Simulation summary

Ti6Ag5Au3 (Amm2); MACE-MPA-0 (machine-learned potential); v_t (polycrystal) 2.021 km s⁻¹; Debye temperature Θ_D from the average sound velocity 262.4 K
Sc₂Al₃InTe₈ (C2/m, monoclinic); PET-MAD-S 1.6 (machine-learned potential); v_t (polycrystal) 2.002 km s⁻¹; Debye temperature Θ_D from the average sound velocity 213.5 K
K4Pd2TeSe3 (Cm); PBEsol; v_t (polycrystal) 1.514 km s⁻¹; Debye temperature Θ_D from the average sound velocity 165.5 K
CsAuTeSe₂ (C2/c, monoclinic); PBEsol; v_t (polycrystal) 1.122 km s⁻¹; Debye temperature Θ_D from the average sound velocity 117.7 K